monoclinic NiIn3Sn [C2/m]
functional: r²SCAN
volume: 22.6 A^3/atom

monoclinic RbPbVS4 [P2_1/m]
functional: r2SCAN+rVV10
effective mass of electrons: 3.30 m_0

rhombohedral SrCa2Pd7Pt2 [R-3m]
functional: r²SCAN
Re(ε) at 633 nm: -7.1
imaginary part of the dielectric constant at a wavelength of 633 nm: 21

triclinic Yb4(AsO2)2(AsO3)(AsO4) [P1]
functional: r²SCAN
mean Yb Bader volume: 14.1 Å3
mean As Bader volume: 15.3 Å3
mean O Bader volume: 14.0 Å3

monoclinic RbBaAs3 [C2/m]
functional: r2SCAN+rVV10
⟨q_Bader⟩(Rb): 0.77 e
⟨q_Bader⟩(Ba): 1.32 e
⟨q_Bader⟩(As): -0.70 e

NaMgVCl6 [P-31c]
functional: r2SCAN+U
main component Vzz of the EFG tensor at Cl: -8.27 ×10²¹ V/m²
η of the EFG at Cl: 0.93
magnitude of e²qQ/h at the Cl site: 16.3 MHz
highest Cl NQR frequency: 9.28 MHz

Sr4AlSi3 [Pmm2]
functional: r²SCAN
main component Vzz of the EFG tensor at Al: -0.66 ×10²¹ V/m²
η of the EFG at Al: 0.56
magnitude of e²qQ/h at the Al site: 2.33 MHz
highest Al NQR frequency: 0.664 MHz

monoclinic Na2In2S3 [C2/m]
functional: r²SCAN
In 5s PDOS per atom integrated over occupied states: 1.0
normalized first moment of the occupied In 5s projected density of states about the VBM: -5.61 eV
In 5p PDOS per atom integrated over occupied states: 1.7
S 3p PDOS per atom integrated over occupied states: 4.9
normalized first moment of the occupied S 3p projected density of states about the VBM: -2.27 eV